* (3-aminopropyl)triethoxysilane adsorbed on amorphous SiO2 with 4.1 Si-CH3 per nm², coverage 0.69 per nm², intact: r2SCAN+rVV10 (remark: not checked against measurements; one small patch, and a learned potential made the glass) E_ad (negative values indicate attraction to the surface) -0.88 eV
* gaseous ZnMe(OCH2CF3), name: methyl(2,2,2-trifluoroethoxo)zinc: ωB97X-D3(BJ) Hirshfeld atomic charge of Zn 0.54 e, Hirshfeld charge on the CH₃ ligand -0.19 e, Hirshfeld charge on the 2,2,2-trifluoroethoxo ligand -0.35 e
* isolated neutral He–Tc atom pair, energies in the center-of-mass system, collision at zero impact parameter, lowest state found: scalar-relativistic LDA (remark: not checked against measurements) r_min at 1 eV 1.569 angstrom, r_min at 3 eV 1.311 angstrom, r_min at 10 eV 1.084 angstrom, r_min at 30 eV 0.865 angstrom, r_min at 100 eV 0.628 angstrom, r_min at 300 eV 0.4412 angstrom
* (41-53) twin–matrix interface in WC-type WC: RPBE (remark: not checked against measurements) grain boundary energy 3.747 J m⁻²
* the reaction AlH(Cp)* → AlH* + (Cp)* on Al/Co-terminated CoAl(110): r2SCAN+rVV10//rev-vdW-DF2 (remark: this method puts whole depositions too far uphill; the slab's lower magnetic state isn't used) ΔE of reaction with adsorbates at infinite separation 0.37 eV
* the reaction BHCl* → BH* + Cl* on Ni(111): harmonic transition-state theory on RPBE//rev-vdW-DF2 (remark: the saddle has no imaginary mode on a rigid slab) log10 k_fwd (s⁻¹) at 200 °C 5.7, log10 k_fwd (s⁻¹) at 300 °C 6.9, log10 k_fwd (s⁻¹) at 400 °C 7.7, log10 of the reverse rate constant in s⁻¹ at 300 °C, per site at unit coverages 6.9
* cubic SiC (3C, F-43m) with 6.25% of the silicon atoms replaced by nitrogen (3.0×10²¹ cm⁻³), periodic dopant array, charge state q = 0, cell fixed to the undoped r2SCAN lattice, local symmetry 3m, no SOC: LAK on r2SCAN geometries (remark: not checked against measurements; one dopant per cell can't show mixed charge states) ratio of free-carrier concentration in the host bands to dopant concentration 0.00
* Bi single atom + 2 V_Se2 (adjacent columns) in free-standing 1H-WSe2 monolayer, initial adsorption site, periodic layer of 77 atoms per supercell: HSE06+rVV10 on r2SCAN+rVV10 geometries absolute HOMO level on the vacuum scale, atom side -5.30 eV, LUMO energy referenced to vacuum at the atom-bearing face -4.67 eV